r²SCAN gives IrRhWV (space group I-4m2) a calculated band gap in the presence of spin-orbit coupling of 0.00 eV.

r²SCAN gives Ir₄MnY₂P₃ (space group P-4m2) a total magnetic moment per atom of 0.0 μB/atom.

r²SCAN gives AgYCa (space group I4mm) a n(Y 4d) per atom summed over filled states of 2.2, an occupied Y 4d band center relative to the Fermi level of -1.25 eV, a n(Ag 4d) per atom summed over filled states of 9.8 and an occupied Ag 4d band center relative to the Fermi level of -5.17 eV.

r²SCAN+SOC gives BeYF₅ (space group C2/c) an energy separation of the spin-split valence bands of 0.00 meV, a valence-band spin-splitting coefficient α of 0.00 eV Å, an energy separation of the spin-split conduction bands of 0.00 meV and a k-linear conduction-band spin-splitting coefficient of 0.00 eV Å.

r²SCAN gives In₄Pd₂MgCa (space group Amm2) a density of states at the Fermi level of 0.31 per eV per atom.

r²SCAN+rVV10 predicts that Ga₅AgTe₈ (space group C2) has an elastic modulus c44 of 26.7 GPa, an elastic modulus c55 of 13.1 GPa, an elastic modulus c66 of 27.8 GPa, an elastic modulus c15 of 0.3 GPa, an elastic modulus c25 of 0.1 GPa and an elastic modulus c35 of -0.3 GPa.

r²SCAN predicts that HfFeKS₃ (space group P2₁/m) has a mean atomic volume of 22 Å3/atom.

r²SCAN+rVV10 gives C₅H₃AgO₃ (space group P2₁/c) a calculated VBM–CBM gap of 2.7 eV.

r²SCAN gives PtNi₃Zr₂Si₄ (space group P-4m2) an ε_2^inter(0.5 eV) of 36, an ε_2^inter(0.75 eV) of 28, an ε_2^inter(1 eV) of 24, an ε_2^inter(1.25 eV) of 22, an ε_2^inter(1.5 eV) of 19 and an ε_2^inter(2 eV) of 20.

HSE predicts that VTi₃Te₈ (space group R-3m) has a calculated VBM–CBM gap of 0.0 eV.

r²SCAN gives Ti2PtIn (space group P4/mmm) a PDOS(E_F) of titanium 3d orbitals per eV per atom of Ti of 0.72, a PDOS(E_F) of platinum 5d orbitals per eV per atom of Pt of 0.25, a PDOS(E_F) of indium 5s orbitals per eV per atom of In of 0.017 and a PDOS(E_F) of indium 5p orbitals per eV per atom of In of 0.28.

r²SCAN predicts that AuMgSr₂ (space group R3m) has a formation energy of -0.4 eV per atom.